Computed values

DFT-r2SCAN predicts that ThAs₂ (thorium diarsenide) [No. 62] has an interband ε2 (3 eV) of 17 and an interband ε2 (5 eV) of 10.

DFT-r2SCAN predicts that BiPd₅Se [No. 123] has an interband ε2 (0.5 eV) of 32, an interband ε2 (0.75 eV) of 26, an interband ε2 (1 eV) of 27, an interband ε2 (1.25 eV) of 30, an interband ε2 (1.5 eV) of 33 and an interband ε2 (2 eV) of 21.

DFT-r2SCAN predicts that Hf2BiSb [P4mm] has an interband ε2 (0.5 eV) of 21, an interband ε2 (0.75 eV) of 7.0, an interband ε2 (1 eV) of 18, an interband ε2 (1.25 eV) of 18, an interband ε2 (1.5 eV) of 14 and an interband ε2 (2 eV) of 17.

DFT-r2SCAN predicts that Ba₂NiRhSn₄ [No. 38] has an interband ε2 (3 eV) of 12 and an interband ε2 (5 eV) of 8.9.

DFT-r2SCAN gives HfNV [No. 129] an interband ε2 (0.5 eV) of 45, an interband ε2 (0.75 eV) of 27, an interband ε2 (1 eV) of 23, an interband ε2 (1.25 eV) of 18, an interband ε2 (1.5 eV) of 13 and an interband ε2 (2 eV) of 13.

r2SCAN+rVV10 gives K₈SrTe₆ [No. 121] an interband ε2 (0.5 eV) of 1.1, an interband ε2 (0.75 eV) of 0.43, an interband ε2 (1 eV) of 0.11, an interband ε2 (1.25 eV) of 0.04, an interband ε2 (1.5 eV) of 0.02 and an interband ε2 (2 eV) of 0.01.

DFT-r2SCAN predicts that Sn₃SrZn [No. 107] has an interband ε2 (3 eV) of 19 and an interband ε2 (5 eV) of 4.3.

DFT-r2SCAN predicts that B₆Nb₂V [No. 191] has an interband ε2 (0.5 eV) of 119, an interband ε2 (0.75 eV) of 65, an interband ε2 (1 eV) of 42, an interband ε2 (1.25 eV) of 30, an interband ε2 (1.5 eV) of 23 and an interband ε2 (2 eV) of 15.

r2SCAN+rVV10 gives Y4As3Te [P63/mmc] an interband ε2 (0.5 eV) of 15, an interband ε2 (0.75 eV) of 28, an interband ε2 (1 eV) of 8.1, an interband ε2 (1.25 eV) of 2.5, an interband ε2 (1.5 eV) of 1.1 and an interband ε2 (2 eV) of 5.7.

DFT-r2SCAN predicts that NPdTi₃ [No. 63] has an interband ε2 (0.5 eV) of 64, an interband ε2 (0.75 eV) of 51, an interband ε2 (1 eV) of 42, an interband ε2 (1.25 eV) of 29, an interband ε2 (1.5 eV) of 29 and an interband ε2 (2 eV) of 22.

DFT-r2SCAN gives Au₄Ge₃SbSr₂ [No. 115] an interband ε2 (0.5 eV) of 82, an interband ε2 (0.75 eV) of 46, an interband ε2 (1 eV) of 27, an interband ε2 (1.25 eV) of 19, an interband ε2 (1.5 eV) of 15 and an interband ε2 (2 eV) of 10.

DFT-r2SCAN predicts that YSc3Cu4 [P4/mmm] has an interband ε2 (0.5 eV) of 78, an interband ε2 (0.75 eV) of 51, an interband ε2 (1 eV) of 17, an interband ε2 (1.25 eV) of 8.5, an interband ε2 (1.5 eV) of 6.6 and an interband ε2 (2 eV) of 8.1.